1. a-InGaZnO (In:Ga:Zn = 1:3:2), O atom (bonded to 2 Ga and 1 Zn; 3.95 Å from the defect) at interstitial H (charge +1; as a hydroxyl; nearest metals Zn at 2.3 Å, In at 2.6 Å, Ga at 2.8 Å, Zn at 2.9 Å and Ga at 2.9 Å): HSE06 on r2SCAN geometries (remark: such values missed their lab check; a learned potential made the glass; includes a lasting rearrangement of the glass) ¹⁷O C_Q -3.12 MHz
2. CCHN adsorbed on Co/Si-terminated CoSi2(110): rev-vdW-DF2 (remark: this method missed its lab check) formation energy (gas-phase references: CH₄, NH₃, H₂) 2.95 eV
3. CW₂ (P3̄1m), interstitial platinum atom (Ptᵢ): PBEsol on r2SCAN geometries (remark: not checked against measurements) Pt defect formation energy (reference: elemental bulk Pt) 4.52 eV
4. added Mo atom in a-ZrO₂, charge 0, mean over cells' lowest sites: DD-PBE0 on r2SCAN geometries (remark: not checked against measurements; a learned potential made the glass; an electronic state is unsure) dissolution energy with respect to a free Mo atom -2.28 eV
5. a shorted capacitor of polar (Pca21) Hf0.5Zr0.5O2 (001) between O-ended IrO2(100) electrodes, 8 cation planes thick, ordered alloy, rutile IrO2 strained to fit the film, abrupt single-domain model, polarization counted from cubic fluorite, with 1/2 N added for each outermost cation at its top interface, polarized away from the top interface, at the interface that the polarization points toward: r2SCAN+rVV10 (remark: not checked against measurements; an electrode reconstructed; the film reconstructed here) areal number density of film Zr to electrode Ir contacts 7.6 per nm², shortest distance from a film zirconium atom to an electrode iridium atom 2.93 Å, average Zr–Ir contact length (Zr in the film, Ir in the electrode) 3.24 Å
6. pristine Cu(111) slab, band of the Mo-Cl stretch of Cl bonded to Mo (one mode per cell) at the reacting site after the step MoO2Cl2 → MoO2Cl* + Cl*, 0.9 nm² cell: GGA-PBEsol (remark: the product may have lower forms) ⟨d⟩ of the stretching bonds 2.248 Å
7. ZnF₂(110), ligand transfer F* + CCl4 → Cl* + CFCl3, which hands Cl to a top Zn atom (originally bonded to 5 F), 1.65 nm² cell: rev-vdW-DF2//r2SCAN+rVV10 (remark: not checked against measurements) energy of adsorption before the reaction step (negative if bound) -0.57 eV, reaction energy from the separated reactants to the separated products -0.45 eV, ΔE from separated reactants to adsorbed products, prior to desorption -1.01 eV, desorption energy (E_des) of the gas-phase product 0.56 eV
8. hydroxylated α-Al2O3(0001), with 15.3 bridging OH per nm², Al atom (in C4H13AlN; bonded to 2 H and N, and to 2 O of the surface) of the adsorbed product of the step O-H* + AlH3(NEtMe2) → O-AlH2(NEtMe2)* + H2, coverage 0.73 per nm²: HSE06 ΔSCF on r2SCAN+rVV10 geometries (remark: not checked against measurements; the product may have lower forms) core-level Al 2p3/2 binding-energy shift (relative to Al bonded to 3 H and N in gaseous AlH3(NEtMe2)) -1.08 eV